Simulation summary

According to ωB97M-V//ωB97X-D3(BJ), the gas-phase dissociative electron attachment e⁻ + InMe2(OSiH3) → InMe2 + SiH3O⁻ (remark: not checked against measurements) has a minimum energy thermochemically required for the reaction at 0 K of 1.12 eV.